Calculated properties

formula, symmetry, theory, ⟨ε_2^inter⟩ (800–2500 nm)
orthorhombic LuPt2Si, Pnma, r²SCAN, 23